Calculated properties

BiScIrO6 [P21212]
functional: r2SCAN+rVV10
calculated band gap: 0.0 eV